{"formula": "Ti6PtIn", "sg": "Pm-3", "xc": "MACE-MPA-0 (machine-learned potential)", "longitudinal wave speed cL in a polycrystal [km/s]": 5.401, "polycrystalline transverse sound velocity [km/s]": 2.687, "Debye temperature from elastic constants [K]": 351.1}
{"formula": "Mo5CuAl4 intermetallic", "sg": "P4/mmm", "case": "on the lattice of Ti5CuAl4", "xc": "DFT (PBEsol)", "electronic DOS in a window of about ±0.2 eV centered on the Fermi energy [states/eV per atom]": 0.826}
{"formula": "vanadium ruthenium germanide (V5RuGe2)", "sg": "P-4m2", "xc": "hybrid DFT (HSE06)", "softest optical mode frequency at q = 0 (negative if unstable) [cm-1]": 148.7}
{"formula": "C7H8S", "sg": "P21", "xc": "r²SCAN+D3(BJ)", "calculated direct band gap [eV]": 3.763}
{"formula": "calcium nickel aluminum germanide (CaNiAl4Ge2)", "sg": "R-3m", "xc": "PET-OMat-S (machine-learned potential)", "Hill shear modulus [GPa]": 37.02, "Hill Young's modulus EH [GPa]": 93.77, "c11 [GPa]": 121.9, "c12 [GPa]": 44.21, "c13 [GPa]": 42.23, "c33 [GPa]": 103.3}
{"formula": "magnesium zinc silicide (Mg3Zn4Si2)", "sg": "P-62m", "xc": "hybrid DFT (HSE06)", "calculated bandgap [eV]": 0.00}
{"formula": "Hg2Al3 intermetallic", "sg": "P-3m1", "xc": "PET-OMAD-S (machine-learned potential)", "remark": "without LO-TO splitting", "highest phonon wavenumber at q = 0 (without LO–TO splitting) [cm-1]": 227}
{"formula": "MgLi2SiTe4", "sg": "I-42m", "xc": "DFT (PBEsol)", "a [Å]": 6.176, "cell parameter along the c axis [Å]": 12.47, "density ρ [g cm⁻³]": 4.025, "mean NN distance [Å]": 2.605}